Simulation summary

When Bi4P3Te [Pm] is calculated with r2SCAN+rVV10, the crystal density is 7.89 g/cm^3, the energy above the convex hull of competing phases is 133 meV/atom, the crystal binding energy relative to isolated atoms is 2.83 eV per atom and the Fermi-level density of states is 0.35 per eV per atom.
When iridium zirconium silicide (Ir2ZrSi) [Pnma] is calculated with DFT (r2SCAN), the crystal density is 13.45 g/cm^3, the energy above the convex hull of competing phases is 44 meV/atom, the crystal binding energy relative to isolated atoms is 7.15 eV per atom and the Fermi-level density of states is 0.54 per eV per atom.
When rubidium copper fluoride (Rb2CuF5) [P4/mmm] is calculated with DFT (r2SCAN), the crystal density is 3.74 g/cm^3, the energy above the convex hull of competing phases is -25 meV/atom and the crystal binding energy relative to isolated atoms is 3.67 eV per atom.
When Mo3Ir [Pm-3n] is calculated with DFT (r2SCAN), the crystal density is 13.01 g/cm^3, the energy above the convex hull of competing phases is 75 meV/atom, the crystal binding energy relative to isolated atoms is 6.10 eV per atom and the Fermi-level density of states is 1.10 per eV per atom.
We ran DFT (r2SCAN) on Zr5BN4 [Cmcm] and found that its crystal density is 7.01 g/cm^3, its energy above the convex hull of competing phases is 36 meV/atom, its crystal binding energy relative to isolated atoms is 7.08 eV per atom and its Fermi-level density of states is 0.29 per eV per atom.
When La2CdBi4 [P-4m2] is calculated with r2SCAN+rVV10, the crystal density is 9.07 g/cm^3, the energy above the convex hull of competing phases is 17 meV/atom, the crystal binding energy relative to isolated atoms is 3.62 eV per atom and the Fermi-level density of states is 0.38 per eV per atom.
We ran DFT (r2SCAN) on strontium titanium oxide (Sr3Ti2O6) [I4/mmm] and found that its crystal density is 4.92 g/cm^3, its energy above the convex hull of competing phases is 49 meV/atom, its crystal binding energy relative to isolated atoms is 6.04 eV per atom and its Fermi-level density of states is 0.27 per eV per atom.
We ran DFT (r2SCAN) on NaGaSiO4 [P6_3] and found that its crystal density is 3.39 g/cm^3, its energy above the convex hull of competing phases is -12 meV/atom and its crystal binding energy relative to isolated atoms is 5.37 eV per atom.
We ran DFT (r2SCAN) on intermetallic SrPd3Zn2 [P6/mmm] and found that its crystal density is 8.16 g/cm^3, its energy above the convex hull of competing phases is -35 meV/atom, its crystal binding energy relative to isolated atoms is 3.52 eV per atom and its Fermi-level density of states is 0.27 per eV per atom.
When Pd13Sn2 [P-1] is calculated with DFT (r2SCAN), the crystal density is 11.61 g/cm^3, the energy above the convex hull of competing phases is -5 meV/atom, the crystal binding energy relative to isolated atoms is 4.28 eV per atom and the Fermi-level density of states is 0.76 per eV per atom.
When erbium protactinium oxide (ErPaO4) [P4/mmm] is calculated with DFT (r2SCAN), the crystal density is 10.12 g/cm^3 and the energy above the convex hull of competing phases is -150 meV/atom.
We ran r2SCAN+U on V3O7 [C2/c] and found that its crystal density is 3.59 g/cm^3 and its energy above the convex hull of competing phases is -1 meV/atom. Measurements on it find a density of 3.61 g/cm³.
When VSCl [C2/m] is calculated with r2SCAN+D4, the crystal density is 3.24 g/cm^3 and the energy above the convex hull of competing phases is -1 meV/atom.
We ran DFT (r2SCAN) on Pr2IrSi2 [C2/m] and found that its crystal density is 7.98 g/cm^3, its energy above the convex hull of competing phases is 39 meV/atom and its Fermi-level density of states is 0.37 per eV per atom.
When In5Bi [P-1] (no spin) is calculated with DFT (r2SCAN), the crystal density is 7.72 g/cm^3, the crystal binding energy relative to isolated atoms is 2.38 eV per atom and the Fermi-level density of states is 0.497 per eV per atom.
When intermetallic Ho2Ni2Pb [Cmmm] is calculated with DFT (r2SCAN), the crystal density is 10.73 g/cm^3, the energy above the convex hull of competing phases is -3 meV/atom and the Fermi-level density of states is 0.58 per eV per atom.
We ran DFT (r2SCAN) on Ag2ZnSiO4 [Pc] and found that its crystal density is 5.96 g/cm^3, its energy above the convex hull of competing phases is 15 meV/atom and its crystal binding energy relative to isolated atoms is 4.49 eV per atom.
We ran DFT (r2SCAN) on pyrite-type CdSe2 [Pa-3] and found that its crystal density is 6.03 g/cm^3, its energy above the convex hull of competing phases is 44 meV/atom and its crystal binding energy relative to isolated atoms is 2.51 eV per atom.
We ran r2SCAN+rVV10 on N3SeS4Cl5 [P2_1/c] and found that its crystal density is 2.43 g/cm^3, its energy above the convex hull of competing phases is 224 meV/atom and its crystal binding energy relative to isolated atoms is 2.79 eV per atom.
We ran r2SCAN+U on calcium manganese fluoride (Ca2MnF6) [I4/mmm] and found that its crystal density is 3.60 g/cm^3 and its energy above the convex hull of competing phases is 20 meV/atom.
We ran r2SCAN+rVV10 on Ag2CdSnSeS3 [Cm] and found that its crystal density is 5.18 g/cm^3, its energy above the convex hull of competing phases is 23 meV/atom and its crystal binding energy relative to isolated atoms is 3.30 eV per atom.
We ran DFT (r2SCAN) on beta-Mg3As2 [P-3m1] and found that its crystal density is 3.49 g/cm^3, its energy above the convex hull of competing phases is 31 meV/atom and its crystal binding energy relative to isolated atoms is 2.94 eV per atom. Experimentally, Mg3As2 (Mn2O3 type, Ia-3) has a density of 3.148 g/cm³.
We ran DFT (r2SCAN) on Bi3AsTe6 [R3m] and found that its crystal density is 7.04 g/cm^3, its energy above the convex hull of competing phases is 26 meV/atom and its crystal binding energy relative to isolated atoms is 2.51 eV per atom.
We ran rev-vdW-DF2 on Ge3AsP2 [C2/m] and found that its crystal density is 4.45 g/cm^3 and its energy above the convex hull of competing phases is 6 meV/atom.
We ran DFT (r2SCAN) on cobalt aluminum oxide (Co8Al16O) [F-43m] (ISPIN = 1) and found that its crystal density is 4.70 g/cm^3, its crystal binding energy relative to isolated atoms is 4.27 eV per atom and its Fermi-level density of states is 0.299 per eV per atom.
When intermetallic GdPdBi [F-43m] is calculated with DFT (r2SCAN), the crystal density is 10.31 g/cm^3, the energy above the convex hull of competing phases is -138 meV/atom and the crystal binding energy relative to isolated atoms is 4.49 eV per atom.
When copper tantalum vanadium sulfide (Cu6TaVS8) [P-4m2] is calculated with hybrid DFT (HSE06), the crystal density is 4.30 g/cm^3 and the energy above the convex hull of competing phases is 0 meV/atom.
When intermetallic Sr8Al7 [P2_13] is calculated with DFT (r2SCAN), the crystal density is 2.85 g/cm^3, the energy above the convex hull of competing phases is -10 meV/atom, the crystal binding energy relative to isolated atoms is 2.88 eV per atom and the Fermi-level density of states is 0.18 per eV per atom.
We ran r2SCAN+rVV10 on BaPb3Te4 [Cmmm] and found that its crystal density is 7.23 g/cm^3, its energy above the convex hull of competing phases is 29 meV/atom and its crystal binding energy relative to isolated atoms is 3.56 eV per atom.
We ran DFT (r2SCAN) on lutetium silver germanide (LuAgGe) [P-62m] and found that its crystal density is 10.04 g/cm^3, its energy above the convex hull of competing phases is -57 meV/atom, its crystal binding energy relative to isolated atoms is 4.33 eV per atom and its Fermi-level density of states is 0.10 per eV per atom.
When Ag4Cd8Pb [I4/mmm] is calculated with DFT (r2SCAN), the crystal density is 9.36 g/cm^3, the energy above the convex hull of competing phases is 14 meV/atom, the crystal binding energy relative to isolated atoms is 1.80 eV per atom and the Fermi-level density of states is 0.20 per eV per atom.
When PdIn15Se16S8 [P1] is calculated with r2SCAN+rVV10, the crystal density is 4.33 g/cm^3, the energy above the convex hull of competing phases is 129 meV/atom and the crystal binding energy relative to isolated atoms is 3.36 eV per atom.